Within PBEsol+D3(BJ), Al3 As2 Bi1 Ga1 Sb1 [Cm] is found to have a formation energy of -0.08 eV atom⁻¹.